Calculated properties

| crystal | system | theory | remark | ETS − EIS, with the adsorbed reactant as initial state [eV] |
|---|---|---|---|---|
| elementary step Ir(cyclo[CCHCHCHCH])(CH2CHCHCH2)(ads) → Ir(CH2CHCHCH2)(ads) + cyclo[CCHCHCHCH](ads) on the Ir(100) surface | - | rev-vdW-DF2 | this method missed its lab check; an adsorbate's ring lies on the surface, and has nearly left its metal | 0.73 |
| reaction Rh(EtCp)(cod)* → Rh(cod)* + (EtCp)* on Rh(111) precovered with 10.2 H per nm² | 1.57 nm² cell, cod: 1,5-cyclooctadiene | optB88-vdW//rev-vdW-DF2 | the same calculation in rev-vdW-DF2 missed its lab check on clean surfaces' barriers; the path may rise further; only an estimate, as no saddle converged | 0.52 |